First-principles data

| Compound | Symmetry | Case | Method | Remark | Result |
|---|---|---|---|---|---|
| AuBGeS4 | I-4 | - | PBEsol | - | bulk modulus K 63 GPa |
| Ge2MgO4Zn | Pmm2 | - | rev-vdW-DF2 | - | density 3.949 g/cm^3; avg. NN distance rNN 2.017 Å; a-axis lattice constant 5.343 Å; cell parameter along the b axis 5.367 Å; cell length c 4.384 Å; Ge-site bond length averaged over the 4 nearest neighbours 2.086 Å |
| NbNi7 | P-6m2 | - | PBEsol | - | volume 11.1 Å³ per atom |
| CoNb3Ni2Si3 | P3m1 | -0.5% (0001) biaxial strain | r2SCAN | doubtful: the average over energy may be far from the value at the Fermi level itself, and can even change the other way | D(E) averaged from about 0.2 eV below to about 0.2 eV above EF 0.482 states/eV per atom |
| Ge4Si5Sn | Imm2 | - | GFN1-xTB (tight binding) | - | bulk modulus K 76 GPa |
| O (oxygen) | P41212 | at a pressure of 6 GPa | PBEsol+D3 | - | volume 11.7 Å³ per atom |
| AlTe6Y3 | R-3 | at a pressure of 4 GPa | GW (G0W0 from HSE06) | - | calculated band gap Eg 0.86 eV |
| Ga4IrPtSr2 | Amm2 | - | PET-MAD-S 1.6 (machine-learned potential) | - | bulk modulus K 60 GPa |